CdHg2Ti (P4/mmm, No. 123) / r²SCAN / compression modulus 78 GPa
FeCo9O20 (P-1, No. 2) / r2SCAN+U+rVV10 / compression modulus 78 GPa